First-principles data

| Formula | Symmetry | System | Functional | Remark | Work function φ [eV] |
|---|---|---|---|---|---|
| hexagonal AlSrSi (11-20) | P-6m2 | 8.5 Å thick | r2SCAN | - | 3.74 |
| epsilon-Cu3Sn | Pmmn | (100) surface, 6.4 Å film | PBEsol | - | 4.69 |
| monoclinic Ni3Te2 (010) | P2_1/m | 5.7 Å thick | r2SCAN | - | 4.71 |
| ScVSi4 | F222 | (110) surface, 4.1 Å film | r2SCAN | - | 3.68 |
| rock-salt cadmium monoxide (001) | - | 11.8 Å thick | PBEsol | doubtful | 4.94 |
| HfPtSi | F-43m | (110) surface, 6.5 Å film | PW91 | - | 3.81 |
| tetragonal SnCuAg (001) | I4/mmm | 19.2 Å thick | PBEsol | - | 4.44 |
| monoclinic Al5Ni (001) | P2/m | 6.5 Å thick | PBEsol | - | 4.15 |